Within r2SCAN, an As dangling bond (backed by one Al, one Ga and one In) with added NH2 near the interface of Al2O3 on As-terminated In0.5Ga0.5As(001) (0.8 Å into the In0.5Ga0.5As from interface 2, the lower As-terminated (001) face of In0.5Ga0.5As against Al2O3) (remark: one site in one model; the defect moves or rebonds away from this site; the site was built around H, so may be tight; a lower structure may be missing; the passivant also bonds to other atoms; not checked against measurements) is found to have an energy released on binding a free NH2 radical, E_F at the VBM of In0.5Ga0.5As of 2.69 eV and a binding energy (positive if bound) relative to a free NH2 radical, Fermi level at mid-gap of In0.5Ga0.5As of 2.78 eV.

a Si dangling bond (backed by three Si) with added NH2 near the Si2N2O/Si(001) interface (1.0 Å into the Si from interface 2) was studied in r2SCAN (remark: one site in one model; the site was built around H, so may be tight; a lower structure may be missing; the passivant also bonds to other atoms; its depth differs with its charge; not checked against measurements), where its E_B vs. free NH2 radical, positive if bound, constant charge 0 equals 3.07 eV, its binding energy (positive if bound) relative to a free NH2 radical, Fermi level at the VBM of Si equals 3.07 eV, its passivation energy relative to a free NH2 radical (positive for binding), mid-gap Fermi level in Si equals 3.07 eV and its energy to remove the bound NH2 as a free radical, with E_F at the CBM of Si equals 2.98 eV.